DFT results

epsilon-niobium(III) nitride (space group P6₃/mmc, hexagonal) by r2SCAN => color coordinate L* 89, a* (CIELAB colour) 0.00, CIELAB yellow-blue coordinate b* 4, chroma (C*_ab) 4
ScPd₈ (space group I4/mmm, tetragonal) by r2SCAN => color coordinate L* 80, a* (CIELAB colour) 1, CIELAB yellow-blue coordinate b* 5, chroma (C*_ab) 5
PdPt₂Sn₄ (space group C2/m, monoclinic) by r2SCAN => color coordinate L* 82, a* (CIELAB colour) -2, CIELAB yellow-blue coordinate b* 5, chroma (C*_ab) 6
YIr4Zn8 (space group I4/mmm) by r2SCAN => color coordinate L* 71, a* (CIELAB colour) 10, CIELAB yellow-blue coordinate b* 2, chroma (C*_ab) 10
BiSn₄TeSe₂ (space group P2/m, monoclinic) by r²SCAN+rVV10 => color coordinate L* 88, a* (CIELAB colour) 0.00, CIELAB yellow-blue coordinate b* -1, chroma (C*_ab) 1
Y₄ZnSe₃ (space group I4/mmm, tetragonal) by r2SCAN => color coordinate L* 68, a* (CIELAB colour) 1, CIELAB yellow-blue coordinate b* 4, chroma (C*_ab) 4
ZrCu₂Al₅ (space group I4/mmm, tetragonal) by r2SCAN => color coordinate L* 79, a* (CIELAB colour) -1, CIELAB yellow-blue coordinate b* 1, chroma (C*_ab) 1
Sc₂RuAu (space group P4/mmm, tetragonal) by r2SCAN => color coordinate L* 70, a* (CIELAB colour) 6, CIELAB yellow-blue coordinate b* -2, chroma (C*_ab) 6
Sc₅Sn₃Se (space group P6₃/mcm, hexagonal) by r2SCAN => color coordinate L* 75, a* (CIELAB colour) 1, CIELAB yellow-blue coordinate b* 4, chroma (C*_ab) 4
AgAu₂Zn₂ (space group P4/mbm, tetragonal) by r2SCAN => color coordinate L* 88, a* (CIELAB colour) 0.00, CIELAB yellow-blue coordinate b* 1, chroma (C*_ab) 1
ordered Ba₀.₅Ca₀.₅PtSn₂ (space group Amm2, orthorhombic) by r2SCAN => color coordinate L* 73, a* (CIELAB colour) 0.00, CIELAB yellow-blue coordinate b* 0.00, chroma (C*_ab) 0.00
Y₆PtCu₅ (space group Cmmm, orthorhombic) by r2SCAN => color coordinate L* 70, a* (CIELAB colour) 2, CIELAB yellow-blue coordinate b* 11, chroma (C*_ab) 11
VCrFeGe (space group F4̄3m, cubic) by r2SCAN => color coordinate L* 82, a* (CIELAB colour) -3, CIELAB yellow-blue coordinate b* 0.00, chroma (C*_ab) 3
KHf2Te4 (space group C2/m) by r²SCAN+rVV10 => color coordinate L* 59, a* (CIELAB colour) 5, CIELAB yellow-blue coordinate b* 16, chroma (C*_ab) 17
Ru2Ir (space group C2/m) by r2SCAN => color coordinate L* 86, a* (CIELAB colour) -2, CIELAB yellow-blue coordinate b* -3, chroma (C*_ab) 4
SrPtAuAl₂ (space group P4/nmm, tetragonal) by r2SCAN => color coordinate L* 87, a* (CIELAB colour) 0.00, CIELAB yellow-blue coordinate b* 4, chroma (C*_ab) 4
Li2AuSn (space group F-43m) by r2SCAN => color coordinate L* 67, a* (CIELAB colour) 49, CIELAB yellow-blue coordinate b* 14, chroma (C*_ab) 51
PaPtCu (space group P6₃/mmc, hexagonal) by r2SCAN => color coordinate L* 76, a* (CIELAB colour) 5, CIELAB yellow-blue coordinate b* -2, chroma (C*_ab) 5
Y₂ZrSb₃ (space group I4/mmm, tetragonal) by r²SCAN+rVV10 => color coordinate L* 70, a* (CIELAB colour) -1, CIELAB yellow-blue coordinate b* -2, chroma (C*_ab) 2
Zr3Al5 (space group Cmcm) by r2SCAN => color coordinate L* 75, a* (CIELAB colour) 0.00, CIELAB yellow-blue coordinate b* -1, chroma (C*_ab) 1
Ca₂Y₃S₆ (space group C2/m, monoclinic) by r2SCAN => color coordinate L* 41, a* (CIELAB colour) -2, CIELAB yellow-blue coordinate b* -8, chroma (C*_ab) 9
TiTa₁₄Nb (space group Cmmm, orthorhombic) by r2SCAN => color coordinate L* 69, a* (CIELAB colour) 13, CIELAB yellow-blue coordinate b* -3, chroma (C*_ab) 14
BaMg2NiIn (space group P4/mmm) by r2SCAN => color coordinate L* 78, a* (CIELAB colour) -2, CIELAB yellow-blue coordinate b* -1, chroma (C*_ab) 3
Bi₂Co₂O₇ (space group Fd3̄m, cubic) by r²SCAN+U => color coordinate L* 57, a* (CIELAB colour) 17, CIELAB yellow-blue coordinate b* 4, chroma (C*_ab) 17